Boltzmann transport at a constant relaxation time (r2SCAN's bands fitted to HSE06's, with spin-orbit coupling) run on ZnAlAsS (R3m), temperature: 900, bands: hse06, doping: 20 finished: Seebeck coefficient with 10²⁰ electrons per cm³ at 900 K from the bands alone = -135 μV/K, conductivity mass with 10²⁰ electrons per cm³ at 900 K = 0.29 mₑ, complexity factor with 10²⁰ electrons per cm³ at 900 K = 1.5, peak power factor with electrons at 900 K for 10 fs = 37.2 μW/(cm K²), peak power factor with electrons at 900 K for 10 fs along the best axis = 41.2 μW/(cm K²), ratio of the best axis's peak power factor with electrons at 900 K to the worst axis's at that doping = 1.4